Computed values

With GGA-PBEsol, we obtain for LiNbO3-type FeGaO3 (remark: not the ground state; doubtful: the cell and its end members may not have kept one structure) an energy of mixing from Fe2O3 and Ga2O3 in the R-3c structure of 124.7 meV/atom.